DFT results

amorphous SiO2 with 4.1 F per nm², ligand transfer F* + AlCl3 → Cl* + AlFCl2, which hands Cl to a top Si atom (originally bonded to 3 O and 1 F), 1.45 nm² cell by transition-state theory on ωB97M-V//r2SCAN+rVV10 (remark: r2SCAN+rVV10 missed its lab check on barriers; a higher saddle may lie on the way; one patch of a glass that a learned potential made; the products lie above the transition state; the surface is metastable, as it has a lower form) => log10 of the rate of crossing the barrier in s⁻¹ (from the gas at 1 Torr, per free site, 150 °C) -2.4, log10 of the rate of crossing the barrier in s⁻¹ (from the gas at 1 Torr, per free site, 250 °C) -1.8, log10 of the rate of crossing the barrier in s⁻¹ (from the gas at 1 Torr, per free site, 350 °C) -1.3, log10 of the rate constant of crossing the barrier in s⁻¹ (from the adsorbed state, 150 °C) -0.8, log10 of the rate constant of crossing the barrier in s⁻¹ (from the adsorbed state, 250 °C) 1.7, log10 of the rate constant of crossing the barrier in s⁻¹ (from the adsorbed state, 350 °C) 3.4